{"compound": "8H-SiC", "space_group": "P63mc", "system": "-1.5% uniaxial strain along [0001]", "method": "GFN1-xTB (tight binding)", "hole conductivity effective mass (directional harmonic mean) [m_0]": 0.739, "elastic strain energy [meV per atom]": 3.390, "uniaxial stress (+ tensile, − compressive) [GPa]": -6.445, "measured": "unstrained SiC (6H, P63mc): hole mass = 1 m_e (single overall value)"}